Calculated properties

Q: What does r2SCAN+rVV10 give for C$_{7}$H$_{7}$BF$_{3}$KO (space group #29)?
A: The effective mass of electrons along the crystallographic a axis is 2.6 m_0 and the conduction-band effective mass along c is 3.3 m_0.

Q: What does r2SCAN meta-GGA give for Pb2EuSbO6 (space group R-3)?
A: The m$_{e}$* (∥ ab) is 9.1 m_0 and the conduction-band effective mass along c is 4.2 m_0.

Q: What does r2SCAN meta-GGA give for Lu$_{3}$RuO$_{7}$ (space group #38)?
A: The effective mass of electrons along the crystallographic a axis is 2.2 m_0, the m$_{e}$*[010] is 6.1 m_0 and the conduction-band effective mass along c is 9.6 m_0.

Q: What does r2SCAN+rVV10 give for Br$_6$HgNpSr (space group P312)?
A: The m$_{e}$* (∥ ab) is 11 m_0 and the conduction-band effective mass along c is 18 m_0.

Task: estimate the r2SCAN meta-GGA result for Na$_{2}$ThP$_{2}$ (space group #164).
Answer: m$_{e}$* (∥ ab) 0.69 m_0 and conduction-band effective mass along c 1.1 m_0

Q: What does r2SCAN+U give for alpha-manganese molybdate (space group #12)?
A: The m$_{e}$*[010] is 2.9 m_0, the electron effective mass at 7° from [10$\bar{1}$] is 4.4 m_0 and the electron effective mass at 16° from [101] is 37 m_0.

Q: What does r2SCAN meta-GGA give for LaP$_{2}$ (lanthanum diphosphide) (space group #14)?
A: The effective electron mass at 24° to the a* axis is 0.26 m_0, the m$_{e}$*[010] is 0.43 m_0 and the electron effective mass at 5° from [10$\bar{1}$] is 0.78 m_0.

Q: What does r2SCAN+rVV10 give for SiH$_{2}$Cl$_{6}$ (space group #15)?
A: The m$_{e}$* (28° from c*) is 0.66 m_0, the m$_{e}$*[010] is 0.87 m_0 and the electron effective mass at 10° from [10$\bar{1}$] is 0.92 m_0.

Task: estimate the r2SCAN+rVV10 result for C10H8Br4N2Pt (space group Pc).
Answer: conduction-band effective mass at 9° from the c axis 4.5 m_0, m$_{e}$*[010] 7.8 m_0 and effective electron mass at 9° to the a* axis 16 m_0

Task: estimate the r2SCAN+rVV10 result for C$_{24}$H$_{8}$O$_{6}$ (space group #14).
Answer: electron effective mass at 19° from [101] 1.0 m_0, m$_{e}$*[010] 2.8 m_0 and electron effective mass at 33° from [10$\bar{1}$] 2.9 m_0

Task: estimate the r2SCAN meta-GGA result for RbNaY2F8 (space group Pmmm).
Answer: m$_{e}$*[010] 0.63 m_0, effective mass of electrons along the crystallographic a axis 0.67 m_0 and conduction-band effective mass along c 0.67 m_0

Task: estimate the r2SCAN meta-GGA result for AlS (aluminum monosulfide) (space group #44).
Answer: m$_{e}$*[010] 0.44 m_0, effective mass of electrons along the crystallographic a axis 0.47 m_0 and conduction-band effective mass along c 0.71 m_0

Q: What does r2SCAN meta-GGA give for AgZnGaS$_{3}$ (space group #8)?
A: The m$_{e}$*[010] is 0.18 m_0, the electron effective mass along a direction 18° from [100] is 0.21 m_0 and the m$_{e}$* (18° from c*) is 0.23 m_0.

Task: estimate the r2SCAN+rVV10 result for BaTaSbS$_{6}$ (space group #149).
Answer: m$_{e}$* (∥ ab) 0.27 m_0 and conduction-band effective mass along c 1.3 m_0

Task: estimate the r2SCAN+rVV10 result for Tl$_{3}$TmY$_{2}$Te$_{6}$ (space group #12).
Answer: effective mass of electrons along the crystallographic a axis 0.41 m_0, m$_{e}$*[010] 0.43 m_0 and electron effective mass perpendicular to the ab plane 4.6 m_0

Q: What does r2SCAN+U+rVV10 give for Br$_4$FrKMn (space group P2$_1$/m)?
A: The m$_{e}$*[010] is 0.37 m_0, the electron effective mass at 10° from [101] is 0.39 m_0 and the electron effective mass at 18° from [10$\bar{1}$] is 0.44 m_0.

Task: estimate the r2SCAN+U result for ordered Sr$_{0.5}$Ca$_{1.5}$MnO$_{4}$ (space group #99).
Answer: m$_{e}$* (∥ ab) 0.29 m_0

Task: estimate the r2SCAN meta-GGA result for Tl$_{2}$NiPu$_{3}$O$_{12}$ (space group #12).
Answer: m$_{e}$* (19° from c*) 2.4 m_0, m$_{e}$*[010] 2.5 m_0 and electron effective mass along a direction 19° from [100] 27 m_0

Q: What does r2SCAN+rVV10 give for ZrS2IBr (space group P-1)?
A: The electron effective mass at 14° from [1$\bar{1}$$\bar{1}$] is 2.1 m_0, the electron effective mass at 18° from [1$\bar{1}$1] is 3.2 m_0 and the electron effective mass at 9° from [11$\bar{1}$] is 13 m_0.

Q: What does r2SCAN meta-GGA give for Tl$_{3}$AgMg$_{2}$F$_{9}$ (space group #12)?
A: The m$_{e}$*[010] is 10 m_0 and the electron effective mass at 20° from [101] is 15 m_0.

Q: What does r2SCAN meta-GGA give for Na$_{3}$PtF$_{7}$ (space group #8)?
A: The m$_{e}$*[010] is 4.2 m_0, the electron effective mass along a direction 5° from [100] is 4.8 m_0 and the m$_{e}$* (5° from c*) is 7.1 m_0.

Task: estimate the r2SCAN+rVV10 result for Rb2MnZr3S8 (space group R3m).
Answer: m$_{e}$* (∥ ab) 0.70 m_0 and conduction-band effective mass along c 28 m_0

Q: What does r2SCAN+U+rVV10 give for CsMnSeBr$_{6}$ (space group #1)?
A: The electron effective mass at 5° from [101] is 0.36 m_0, the electron effective mass at 7° from [110] is 9.5 m_0 and the electron effective mass at 9° from [1$\bar{1}$$\bar{1}$] is 33 m_0.

Q: What does r2SCAN meta-GGA give for Ba$_{2}$(BO$_{3}$)Br (space group #164)?
A: The m$_{e}$* (∥ ab) is 0.48 m_0 and the conduction-band effective mass along c is 0.75 m_0.

Task: estimate the r2SCAN meta-GGA result for LaScTeO$_{6}$ (space group #163).
Answer: m$_{e}$* (∥ ab) 0.89 m_0 and conduction-band effective mass along c 2.5 m_0

Q: What does r2SCAN+U give for CaAgNiF$_{6}$ (space group #15)?
A: The electron effective mass at 27° from [101] is 1.2 m_0, the electron effective mass at 2° from [10$\bar{1}$] is 4.4 m_0 and the m$_{e}$*[010] is 30 m_0.

Task: estimate the r2SCAN meta-GGA result for KAl(CO$_{3}$)$_{2}$ (space group #148).
Answer: m$_{e}$* (∥ ab) 1.2 m_0 and conduction-band effective mass along c 2.0 m_0

Task: estimate the r2SCAN meta-GGA result for KLi$_{2}$SrH$_{5}$ (space group #123).
Answer: m$_{e}$* (∥ ab) 0.55 m_0

Q: What does r2SCAN+rVV10 give for Cs2B2S7 (space group C2/c)?
A: The effective electron mass at 14° to the a* axis is 0.44 m_0, the conduction-band effective mass at 14° from the c axis is 8.1 m_0 and the m$_{e}$*[010] is 12 m_0.

Task: estimate the r2SCAN+rVV10 result for Li2SrNpCl8 (space group P2/m).
Answer: m$_{e}$*[010] 14 m_0 and electron effective mass at 7° from [10$\bar{1}$] 17 m_0

Task: estimate the r2SCAN meta-GGA result for SrGeV$_{2}$O$_{8}$ (space group #147).
Answer: m$_{e}$* (∥ ab) 3.6 m_0 and conduction-band effective mass along c 5.3 m_0

Q: What does r2SCAN+U give for MoO$_6$Sr$_2$Ti (space group C2/m)?
A: The m$_{e}$*[010] is 0.49 m_0, the electron effective mass along a direction 2° from [100] is 0.52 m_0 and the m$_{e}$* (2° from c*) is 4.6 m_0.